DFT results

Compound, Symmetry, Case, Method, Remark, Result
the gas-phase ligand exchange MoO2(C2H5)Br + Zn(C2H5)2 → MoO2(C2H5)2 + Zn(C2H5)Br, -, -, ωB97M-V//ωB97X-D3(BJ), not checked against measurements, reaction enthalpy at 298 K -39.5 kJ/mol; Gibbs energy of reaction at 100 °C and 1 bar -35.0 kJ/mol; Gibbs energy of reaction at 200 °C and 1 bar -34.0 kJ/mol; Gibbs energy of reaction at 300 °C and 1 bar -32.9 kJ/mol; Gibbs energy of reaction at 400 °C and 1 bar -31.9 kJ/mol
(-111)-oriented monoclinic HfO2 with a bare surface, -, "band of the symmetric Mo-F stretch of F bonded to Mo (one mode per cell) at the reacting site after the step MoF6 → MoF5* + F*, lateral cell size 1.3 nm²", rev-vdW-DF2, "not checked against measurements; other bonds also changed, which the equation doesn't show; the product may have lower forms", "infrared intensity (per cell, field normal to the surface) 67 km/mol"
amorphous GaZnO_x (Ga/Zn = 5/1), -, "O atom (bonded to 3 Ga; 2.90 Å from the defect) at an O vacancy with one H 3.9 Å away (charge -1; as H on metal; the missing O was bonded to 2 Ga and 2 Zn; the metals nearest to the vacant site are Ga at 1.4 Å, Ga at 1.7 Å, Ga at 2.1 Å, Ga at 3.0 Å and Ga at 3.6 Å)", LAK on r2SCAN geometries, such values missed their lab check; a learned potential made the glass; metals trap two of the electrons, quadrupole coupling C_Q of ¹⁷O 6.16 MHz
(101) surface of α-cristobalite SiO2 with 4.9 Q³ silanols/nm², -, "band of the symmetric N-H stretch of NH2 bonded to Hf (one mode per cell) at the reacting site after the step O-HfI3* + NH3 → O-HfI2(NH2)* + HI (earlier: HfI4 binds at O-H and loses I as HI), lateral cell size 1.6 nm²", DFT-PBEsol, "not checked against measurements; another conformer than in r2SCAN+rVV10; the product may have lower forms; rough, from few k-points", "infrared intensity (per cell, summed over both in-plane directions) 51 km/mol"
hexagonal tantalum nitride (TaN), #187, "Zn diffusion by exchange with a vacancy, substitutional on the N site, paired with a N vacancy, chemical potentials limited by the elemental phases or spontaneous vacancy formation, competing compounds neglected", DFT-r2SCAN, this method missed its lab check; may not be converged with the cell's size; diffusion in real samples may be far faster, activation energy of diffusion with equilibrium vacancies (Ta-rich) 5.33 eV; activation energy of diffusion with equilibrium vacancies (N-rich) 7.98 eV
the reaction ZrF4(g) + 4 SiH2I2(g) → ZrSi2(s) + 2 SiF2(g) + 4 H2(g) + 8 I(g), -, -, RPBE//rev-vdW-DF2, "this method missed its lab check, putting depositions too far uphill", electronic reaction energy 15.98 eV; reaction free energy with each gas at 1 bar (200 °C) 11.38 eV; reaction free energy with each gas at 1 bar (300 °C) 10.45 eV; reaction free energy with each gas at 1 bar (400 °C) 9.52 eV
amorphous oxide with a metal composition of In:Ga:Zn = 1:2:1, -, "O atom (bonded to 1 In and 2 Ga at 1.81 to 2.08 Å), sample 6, generated by quenching, no defect introduced", r2SCAN with semicore states, such values missed their lab check; a learned potential made the glass, quadrupole coupling C_Q of ¹⁷O 4.86 MHz
bilayer of BiTeCl (Te-Bi-Cl from the bottom) on BiTeCl (Cl-Bi-Te from the bottom) in AcB CaB stacking, -, "anion positions in capital letters, lowest atomic plane first", HSE06 on r2SCAN+rVV10 geometries, not checked against measurements, valence band maximum relative to the vacuum above (at Γ) -6.882 eV; share of the valence band maximum on layer 1 from the bottom 50 %; share of the valence band maximum on layer 2 from the bottom 50 %; conduction band minimum relative to the vacuum above (at Γ) -5.001 eV; share of the conduction band minimum on layer 1 from the bottom 54 %; share of the conduction band minimum on layer 2 from the bottom 46 %